C dangling bond with three Si neighbors and an added F atom near the polar 4H-SiC/SiO2 interface in model 3, 0.9 Å into the 4H-SiC from its (000-1) carbon-face interface with SiO2 (interface 2); HSE (remark: one site in one model; the site was built around H, so may be tight; a lower structure may be missing; not checked against measurements); binding energy (positive if bound) relative to interstitial F 7.1 Å into the 4H-SiC (Fermi level at the VBM of 4H-SiC): 4.10 eV; binding energy (positive if bound) relative to interstitial F 7.1 Å into the 4H-SiC (Fermi level at mid-gap of 4H-SiC): 4.51 eV; binding energy (positive if bound) relative to interstitial F 7.1 Å into the 4H-SiC (Fermi level at the CBM of 4H-SiC): 1.62 eV